Simulation summary

At the ωB97M-V/SMD//B3LYP-D4 level, the first transition state in the aqueous cleavage of the Si-O bond of Si(OSiH3)3-OH (a cluster model of SiO2) by acetic acid (3 further explicit waters, etchant at 1 mol/L, associative path; at this point: Si-O forms and H transfer) shows a WBI(Si–O_leaving) of 0.62, a charge of the central Si in Knizia's intrinsic atomic orbital scheme of 1.88 e, a net atomic charge of the leaving O from IAO population analysis of -0.76 e and a forming-bond Si–O Wiberg index of 0.33.